[r2SCAN] Sn3Ir4La2Ge (P-4m2): average net Bader charge per La atom = 1.65 e, average net Bader charge per Ir atom = -1.25 e, average net Bader charge per Sn atom = 0.52 e, average net Bader charge per Ge atom = 0.16 e
[r²SCAN+rVV10] La3HfSe6 (Pnnm): average net Bader charge per La atom = 1.77 e, average net Bader charge per Hf atom = 2.02 e, average net Bader charge per Se atom = -1.22 e
[r2SCAN] InPd6Te2 (P-62m): average net Bader charge per Pd atom = -0.18 e, average net Bader charge per In atom = 0.69 e, average net Bader charge per Te atom = 0.19 e
[r²SCAN+rVV10] CsCl-type CsI (Pm-3m): average net Bader charge per Cs atom = 0.81 e, average net Bader charge per I atom = -0.81 e
[r2SCAN] Co2Sc6Ge (Immm): average net Bader charge per Sc atom = 1.22 e, average net Bader charge per Co atom = -2.28 e, average net Bader charge per Ge atom = -2.34 e
[r2SCAN] Ba6Au5 (Immm): average net Bader charge per Ba atom = 1.16 e, average net Bader charge per Au atom = -1.39 e
[r²SCAN+rVV10] C16H30Al2N2O2 (P-1): average net Bader charge per N atom = -1.48 e, average net Bader charge per H atom = 0.02 e, average net Bader charge per Al atom = 2.44 e, average net Bader charge per C atom = 0.01 e, average net Bader charge per O atom = -1.38 e
[r2SCAN] PtSe2 (Cmcm): average net Bader charge per Pt atom = 0.10 e, average net Bader charge per Se atom = -0.05 e